crystal	space group	system	functional	remark	result
PbZrS$_{3}$	Pnma, #62	neutral S vacancy defect (VS)	r²SCAN	-	change in net spin moment caused by a single vacancy 0.00 μ_B
W$_{2}$Ni$_{21}$B$_{6}$	Fm-3m, #225	-	r²SCAN	-	volume 9.7 Å^3/atom
Sr$_{2}$CeIrO$_{6}$	P2$_{1}$/c, #14	-	r²SCAN	the magnetic order is undecided	largest local moment 0.48 μ_B; saturation magnetization 0.08 T; absolute DOS spin polarization at E$_{F}$ 100 %; energy by which FM order is favored over the best competing order 4 meV per magnetic atom
La$_{4}$ZnSe$_{3}$	I4/mmm, #139	-	r²SCAN+rVV10	-	magnetic moment 0.00 μB/atom
MgHgSn$_{2}$P$_{4}$	I-4, #82	start: r²SCAN	G₀W₀@r²SCAN	-	lowest direct E$_{g}$^QP (G0W0 from r2SCAN) 1.38 eV; minimum direct gap minus fundamental gap from G0W0 on top of r2SCAN 0.00 eV
Ca$_{3}$YNi$_{8}$	R3m, #160	-	r²SCAN	-	mean E$_{vac}$ for a set of vacancies 1.00 eV
ZrSnO$_{3}$	R-3, #148	interstitial Ag (Ag$_{\mathrm{i}}$)	the study of a defect in HSE06 (with r²SCAN+rVV10's lattice and size correction)	-	donor ionisation energy E$_{C}$ − E$_{D}$ calculated with HSE06 1.27 eV; HSE06 acceptor ionisation energy of the defect, measured from the top of the valence band 1.84 eV; deepest defect level from the nearest band edge (HSE06) 1.27 eV
willemite (zinc silicate)	-	substitutional Ga impurity at the Si site (GaSi)	the study of a defect (r²SCAN, along one configuration coordinate)	-	defect luminescence FWHM at room temperature 0.62 eV; defect Huang-Rhys factor S 18.2
Zr$_{2}$AlSi	Amm2, #38	-	r²SCAN	-	ΔH$_{f}$ -0.79 eV atom⁻¹
KTP-type RbSnO(AsO$_{4}$)	-	-	HSE	-	magnetic moment 0.00 μB/atom
ZrGeTe	P4/nmm, #129	-	LDA	-	ΔH$_{f}$ -0.89 eV atom⁻¹
MgBeSe2	Pna21	(210) surface	r²SCAN	-	surface energy 0.45 J m-2
Ag$_{3}$PTe$_{4}$	Pmn2$_{1}$, #31	-	r²SCANh	-	magnetic moment 0.00 μB/atom
SrRhGa4Ge2	P4/mmm	-	RPBE	+0.66 eV on another face	energy of nitrogen adsorption with the revised Perdew–Burke–Ernzerhof (RPBE) functional 0.96 eV
AgCd2	Fm-3m	-	r²SCAN	-	B$_{0}$ 59 GPa
rhombohedral NdOF	R-3m	-	r²SCAN	-	optical dielectric constant calculated with r2SCAN 3.37
TaNb$_{2}$Au	Cmmm, #65	-	r²SCAN	-	density ρ 13.21 g/cm³; energy relative to competing phases 17 meV/atom; crystal binding energy relative to isolated atoms 6.18 eV atom⁻¹; electronic density of states at the Fermi level N(E$_{F}$) 0.66 per eV per atom
La$_{5}$Mo$_{2}$O$_{12}$	C2/m, #12	-	r²SCAN	-	volume 15.3 Å^3/atom
Y$_{4}$Ni$_{3}$Ir	Pmm2, #25	(001) slab, no spin	r²SCAN	-	surface energy 0.95 J m-2
Bi$_{3}$AsTe$_{3}$	R3m, #160	-	r²SCAN+rVV10	-	volume 32.5 Å^3/atom
Sr$_{2}$IrAl	R3m, #160	-	r²SCAN	-	B$_{0}$ 29 GPa
BiInSe	Pnma, #62	-	HSE	-	magnetic moment 0.00 μB/atom
AuPN$_{2}$	I-42d, #122	-	r²SCAN	-	volume 11.2 Å^3/atom
AgAl3As2Te2	C2	(10-1) surface	RPBE	-	energy of hydrogen adsorption with the revised Perdew–Burke–Ernzerhof (RPBE) functional 0.47 eV